DFT results

Crystal & Symmetry & Method & N(E) within ~0.2 eV of EF [states/eV per atom] & ⟨vF⟩ [10⁵ m/s] \\
\hline
AlCu2Ni & F-43m & WC & 0.398 & 8.125 \\
Au2InLu & Fm-3m & vdW-DF-C09 & 0.397 & 9.012 \\